Computed values

formula	space group	system	experiment	functional	remark	result
Fe2CoNi2	Imm2	-	-	DFT-PBE	-	DOS within ~0.4 eV of E_F 0.966 states/eV per atom; electron spin polarization in an energy window around E_F -55.80 %; largest local magnetic moment (spin contribution) 2.654 Bohr magnetons
SbGaSe2Te	No. 160	Bi_Sb, sublattice concentration 1/7	-	DFT (LDA)	-	DOS within ~0.4 eV of E_F 0.206 states/eV per atom
Al4PBi2Sb	P3m1	neutral Sb vacancy, 32-atom cell	-	DFT-PBE	-	DOS within ~0.4 eV of E_F 0.240 states/eV per atom
LiTiO2	P4/mmm	F substituting for O (next to 4 Li and 2 Ti), 1 in 16	-	DFT-PBE	-	DOS within ~0.4 eV of E_F 0.340 states/eV per atom
Co (cobalt)	No. 225	H_i×, 27-atom host supercell	-	DFT-PBEsol	-	DOS within ~0.4 eV of E_F 1.104 states/eV per atom; electron spin polarization in an energy window around E_F -60.50 %; total spin moment m_s of the cell 43.12 Bohr magnetons; largest local magnetic moment (spin contribution) 1.650 Bohr magnetons
Mo3Al2C	P4132	B substituting for C, 1 in 4	-	DFT-PBE	-	DOS within ~0.4 eV of E_F 0.629 states/eV per atom
HfTiCO	No. 160	-	-	DFT-PBE	-	DOS within ~0.4 eV of E_F 0.358 states/eV per atom
A15 Ti3Ir	No. 223	Cd_Ir, 25% Cd doping	-	DFT (LDA)	-	DOS within ~0.4 eV of E_F 1.284 states/eV per atom
Ta2NbW3C5	P1	-	-	optB88-vdW	-	DOS within ~0.4 eV of E_F 0.413 states/eV per atom; energy of mixing ΔE_mix (reference states: Nb3W3C5 and Ta3W3C5, both in space group Cm) 1.816 meV atom⁻¹
Sn3GeTe4Se4	-	nanosheet	-	DFT-PBEsol	-	DOS within ~0.4 eV of E_F 0.447 states/eV per atom
PdPt3GeSi3	No. 6	-	-	DFT (LDA)	-	DOS within ~0.4 eV of E_F 0.254 states/eV per atom
MoNbS2Se2	No. 187	Se_S×, 24-atom host supercell	-	PBE+D3(BJ)	-	DOS within ~0.4 eV of E_F 0.395 states/eV per atom
LiFe6Ge4	No. 166	-	-	DFT-PBEsol	-	DOS within ~0.4 eV of E_F 0.738 states/eV per atom; largest local magnetic moment (spin contribution) 1.859 Bohr magnetons
Pt4GeSi3	No. 11	Ag_Pt (next to 2 Ge, 4 Pt and 4 Si), 6.25% Ag doping	-	TPSS	-	DOS within ~0.4 eV of E_F 0.281 states/eV per atom
LaAu2Si2	No. 139	Pt_Au, sublattice concentration 1/10	-	WC	-	DOS within ~0.4 eV of E_F 0.303 states/eV per atom
CuIrAl	No. 47	V_Al×, 24-atom host supercell	-	DFT-PBE	-	DOS within ~0.4 eV of E_F 0.417 states/eV per atom
Hf5TiMo2N4	C2	-	-	DFT (r2SCAN)	-	DOS within ~0.4 eV of E_F 0.533 states/eV per atom; energy of mixing ΔE_mix (reference states: Ti3MoN2 and Hf3MoN2, both in space group Imm2) 17.57 meV atom⁻¹
Li4Ag2PbBi	No. 160	In_Li (next to 4 Ag and 4 Li), sublattice concentration 1/16	-	DFT-PBEsol	-	DOS within ~0.4 eV of E_F 0.191 states/eV per atom
Bi2RuScO6	No. 146	Si_Bi (site 1 of 2), sublattice concentration 1/6	-	DFT-PBEsol	doubtful	DOS within ~0.4 eV of E_F 0.270 states/eV per atom; electron spin polarization in an energy window around E_F -61.10 %
D019 ZrNi3	-	-	-	DFT (r2SCAN)	-	DOS within ~0.4 eV of E_F 0.334 states/eV per atom
Ag	Fm-3m	-	shear modulus = 30.3 GPa (fcc), Young's modulus = 83 GPa (bulk reference value), C11 = 123 GPa, C12 = 90 GPa (fcc, single crystal), C44 = 46 GPa (cubic, single crystal, 298 K)	DFT-PBE	-	DOS within ~0.4 eV of E_F 0.288 states/eV per atom; isotropic shear modulus μ (Hill approximation) 29.55 GPa; Young's modulus (Voigt–Reuss–Hill average) 80.21 GPa; elastic stiffness coefficient c11 115.0 GPa; elastic stiffness coefficient c12 82.86 GPa; elastic stiffness coefficient c44 44.40 GPa
Ta2Pt2SSe7	No. 6	-	-	MS2	-	DOS within ~0.4 eV of E_F 0.341 states/eV per atom
Ta2Se3S	No. 156	-	-	PBE+D3(BJ)	-	DOS within ~0.4 eV of E_F 0.469 states/eV per atom
Sn2Ge3Si3	No. 1	-	-	DFT-PBE	-	DOS within ~0.4 eV of E_F 0.060 states/eV per atom
YCo2Ge2	No. 139	V_Y×, 25-atom host supercell	-	DFT-PBEsol	doubtful: the average over energy may be far from the value at the Fermi level itself, and can even change the other way	DOS within ~0.4 eV of E_F 0.649 states/eV per atom
YZn5	P6/mmm	Lu substituting for Y, 16.7% Lu	-	DFT-PBE	-	DOS within ~0.4 eV of E_F 0.331 states/eV per atom
Cu (copper)	No. 225	-	-	DFT-PBE	-	DOS within ~0.4 eV of E_F 0.327 states/eV per atom
Co4Cu3Al7	No. 156	-	-	DFT (r2SCAN)	-	DOS within ~0.4 eV of E_F 0.433 states/eV per atom; electron spin polarization in an energy window around E_F -28.19 %; largest local magnetic moment (spin contribution) 1.532 Bohr magnetons
α-titanium aluminum carbide 312	-	Hf_Ti (3-fold site), sublattice concentration 1/24	-	DFT-PBEsol	-	DOS within ~0.4 eV of E_F 0.320 states/eV per atom
NiAl (nickel monoaluminide)	No. 166	Ni_Al×, +1.6% biaxial strain in the (0001) plane (cubic {111}), 32-atom supercell	-	DFT (LDA)	-	DOS within ~0.4 eV of E_F 0.555 states/eV per atom
HfZrN2	No. 12	O_N (next to 2 Hf and 4 Zr), 25% O doping	-	MS2	-	DOS within ~0.4 eV of E_F 0.338 states/eV per atom
Pd2AuAg	No. 10	Cd_Pd (next to 2 Ag, 4 Au and 6 Pd), sublattice concentration 1/16	-	DFT-PBE	-	DOS within ~0.4 eV of E_F 0.478 states/eV per atom